Simulation summary

When the (010) surface of ZrTi2N3 [Immm] is calculated with DFT (r2SCAN), the surface energy per unit area is 1.5 J m-2.

We ran DFT (r2SCAN) on the (111) surface of CdZnP4 [P41] (remark: may be polar) and found that its surface energy per unit area is 0.8 J m-2.

When a Ga4PdCsGe2(001) slab [P4/mmm, #123] is calculated with r2SCAN+rVV10, the surface energy per unit area is 0.3 J m-2.

We ran DFT (r2SCAN) on the (213) AlRe<sub>4</sub>WV<sub>2</sub> surface [I4/mmm] and found that its surface energy per unit area is 3.6 J m-2.

When the (111) Co<sub>4</sub>TaZr surface [F-43m] is calculated with DFT (r2SCAN), the surface energy per unit area is 2.5 J m-2.

We ran DFT (r2SCAN) on the (010) TaMn<sub>2</sub>Cu<sub>3</sub>O<sub>6</sub> surface [C2/m] and found that its surface energy per unit area is 0.6 J m-2.

We ran DFT (r2SCAN) on the (100) ScErS<sub>3</sub> surface [Pnma] and found that its surface energy per unit area is 0.9 J m-2.

When the (011) Ti<sub>3</sub>Ba<sub>2</sub>O<sub>8</sub> surface [Pmmn] is calculated with DFT (r2SCAN) (remark: may be polar), the surface energy per unit area is 1.3 J m-2.

We ran DFT (r2SCAN) on the (001) surface of K2Cu2ThS4 [C2/m] and found that its surface energy per unit area is 0.3 J m-2.

When the (10-14) thallium(I) oxide surface [P6<sub>3</sub>/mmc] is calculated with r2SCAN+rVV10, the surface energy per unit area is 0.4 J m-2.

We ran DFT (r2SCAN) on the (131) BaCsSiTe<sub>3</sub> surface [C2/m] and found that its surface energy per unit area is 0.3 J m-2.

When the (010) Hf<sub>12</sub>O<sub>23</sub> surface [Cm] is calculated with DFT (r2SCAN), the surface energy per unit area is 1.2 J m-2.

When the (111) W<sub>5</sub>Sc<sub>2</sub>B<sub>7</sub> surface [Cmcm] is calculated with DFT (r2SCAN), the surface energy per unit area is 2.9 J m-2.

We ran DFT (r2SCAN) on the (11-20) surface of C40 VSi2 [P6222] and found that its surface energy per unit area is 2.2 J m-2.

When the (10-10) RhAuS<sub>2</sub> surface [P6<sub>3</sub>/mmc] is calculated with r2SCAN+rVV10, the surface energy per unit area is 0.9 J m-2.

When the (101) surface of Y2MgPo4 [Pnma] is calculated with r2SCAN+rVV10, the surface energy per unit area is 0.5 J m-2.

We ran DFT (r2SCAN) on the (001) NaRbGe<sub>2</sub>O<sub>5</sub> surface [P2<sub>1</sub>] (alternative termination) and found that its surface energy per unit area is 0.4 J m-2.

We ran r2SCAN+rVV10 on the (111) half-Heusler SnPtZr surface and found that its surface energy per unit area is 1.9 J m-2.

We ran DFT (r2SCAN) on the (103) surface of TaNb2MoIr2Pt6 [Pmm2] and found that its surface energy per unit area is 2.4 J m-2.

We ran DFT (r2SCAN) on the (311) Cu<sub>4</sub>PtLa surface [F-43m] and found that its surface energy per unit area is 1.3 J m-2.

We ran DFT (r2SCAN) on the (001) surface of BaRh8Ga6Bi2 [P4/mmm] and found that its surface energy per unit area is 0.3 J m-2.

When the (130) surface of In2SiSe4 [I222] is calculated with r2SCAN+rVV10, the surface energy per unit area is 0.2 J m-2.

We ran DFT (r2SCAN) on the (11-20) surface of Al2SeS [R3m] and found that its surface energy per unit area is 0.8 J m-2.

When the (10-12) ZrBaTeO<sub>6</sub> surface [P312] is calculated with DFT (r2SCAN), the surface energy per unit area is 0.9 J m-2.